{"compound": "Cs3TaO8", "space_group": "I-42m", "method": "DFT (PBEsol)", "ΔH_f [eV per atom]": -1.5}
{"compound": "Ga2AlNAs2", "space_group": "Imm2", "method": "PW91", "ΔH_f [eV per atom]": -0.3}
{"compound": "TeSe", "space_group": "P63mc, #186", "method": "revPBE+D3(BJ)", "remark": "doubtful: it relaxed to a cell whose proportions differ from the given one's by over 8%", "ΔH_f [eV per atom]": 0.5}
{"compound": "ordered Sc0.25In0.75N", "space_group": "Pm-3m, #221", "method": "DFT (r2SCAN)", "remark": "doubtful: it includes the strain energy of another functional's geometry", "ΔH_f [eV per atom]": -0.4}